First-principles data

marcasite-type RuSb2 in Pnnm, Ge on Sb's site, in the growth that favours it most by r2SCAN with HSE06 band edges (remark: further charges may be stable) → E_form at the VBM (q = +1) 0.67 eV, E_form at the VBM (q = 0) 0.88 eV, E_form at the VBM (q = -1) 0.99 eV
AgFeV2O7 in P-1, #2, (010) surface plane, terminated by O over AgFeO2, O and O, from the bulk band edges by HSE06 → electron affinity 4.39 eV
Sr5Zr3F22 in P21212, #18, (001) surface plane, terminated by Sr over Sr and 2 F by r2SCAN → outward displacement of the outermost Sr atoms relative to the slab centre -0.70 Å
Ca4YS5 in I4/mmm, (101) surface, ending in half a plane of Ca over S, Ca, S, Ca, S and Ca and, on the other side, ending in half a plane of Ca over S and Y by r2SCAN → average surface energy 1.14 J m⁻², average isotropic surface stress (positive = tensile) 0.0 N/m
monoclinic hafnium dioxide in P21/c, #14, defect pair of a substitutional Mg impurity at the Hf site and a substitutional Ba impurity at the Hf site (MgHf–BaHf) by HSE06 → E_b (> 0 is attractive) for Ba_Hf²⁻ + Mg_Hf²⁻ ⇌ (Ba_Hf-Mg_Hf)⁴⁻ -0.31 eV
Ag2GaAlS4 in I-4, (102) surface, ending in S over Ag2GaAlS2, from the bulk band edges by HSE06 → IP 6.73 eV
NdAu2Ge2 in I4/mmm, #139, (001) surface plane, terminated by half a layer of Au over Ge by r2SCAN → E_surf 0.71 J m⁻²
ScNb4C4 in I4/m, #87, (310) surface plane, terminated by Nb over ScNb2C4 by r2SCAN → isotropic surface stress f (tensile positive) 3.4 N/m
Ba4P2O in I4/mmm, (112) surface, ending in half a plane of Ba over Ba by r2SCAN+rVV10 → outward displacement of the outermost Ba atoms relative to the slab centre -0.25 Å
Ba3SrTa2O9 in P-3m1, #164, (01-11) surface plane, terminated by half a layer of BaO over Ba by r2SCAN → isotropic surface stress f (tensile positive) 0.4 N/m
AgBSe2 in P21, #4 by r2SCAN+rVV10 → distance between the nearest boron and selenium atoms 1.92 Å, distance between the nearest silver and boron atoms 2.44 Å
LaTa3O9 in C2/m, #12, (001) surface plane, terminated by 6 O over 3 Ta, from the bulk band edges by HSE06 → IP 8.21 eV
tetrapalladium sulfide in P-421c, #114, (101) surface plane, terminated by half a layer of Pd over Pd and 2 S and, on the other side, terminated by half a layer of Pd over Pd and 2 Pd by r2SCAN → average surface energy 1.31 J m⁻², average isotropic surface stress (positive = tensile) 1.3 N/m
Al2(CN2)3 in R-3c, #167, self-trapped electron polaron by r2SCAN → polaron self-trapping energy 0.15 eV, depth of the level below the bottom of the conduction band 1.99 eV, distortion energy E_dist 1.84 eV
Ce3Tl5 in Cmcm, #63, (110) surface plane, terminated by half a layer of Tl over Ce by r2SCAN → work function Φ 3.60 eV
beta1-Cu3Al in Fm-3m, (111) surface, ending in Cu over Cu and Al by r2SCAN → work function Φ 4.23 eV
Hf3ZrBN3 in Pm-3m, #221, (110) surface plane, terminated by half a layer of Hf2N2 over HfZrBN by r2SCAN → work function Φ 2.56 eV
C12H16CaK2N12O16 in C2/m, #12, Ca-on-K antisite (CaK), equilibrated with the crystal's decomposition phases by r2SCAN+rVV10 with HSE06 band edges (remark: further charges may be stable) → E_form at the VBM (q = +1) -2.00 eV, E_form at the VBM (q = 0) 2.61 eV
Zn4Te3Se in P-43m, Co on Zn's site by r2SCAN+rVV10 with HSE06 band edges → (0/1-) acceptor level above the valence band 1.41 eV, (0/1-) acceptor level below the conduction band 0.68 eV
potassium hydrogen phosphoramidate in P21/c, #14, (001) surface plane, terminated by K over O by r2SCAN → energy of occupied surface states above the valence band maximum 0.21 eV, isotropic surface stress f (tensile positive) 0.0 N/m
zinc-blende ZnSe in F-43m, Al on Zn's site next to Cl on Se's site by HSE06 (remark: the host may rearrange around Al_Zn–Cl_Se(0)) → net spin magnetic moment m_s at defect charge 0 0 μB
titanite-type CaAlTaO5, Al-on-Ta antisite (AlTa) by r2SCAN with HSE06 band edges → (1-/2-) double acceptor level above the valence band 1.98 eV, (1-/2-) double acceptor level below the conduction band 3.56 eV
EuAu2Si2 in I4/mmm, #139, (001) surface plane, terminated by half a layer of Au over Si by r2SCAN → site-projected magnetic moment of the outermost Eu atoms 6.72 μB
Sc2(SeO3)2(SeO4) in P21/c, Se vacancy, site 4e at 0.29 0.1 0.05 by r2SCAN with HSE06 band edges → (2+/1+) double donor level above the valence band 0.18 eV, (2+/1+) double donor level below the conduction band 5.48 eV, (1+/0) donor level above the valence band 2.14 eV, (1+/0) donor level below the conduction band 3.53 eV, (0/1-) acceptor level above the valence band 2.54 eV, (0/1-) acceptor level below the conduction band 3.12 eV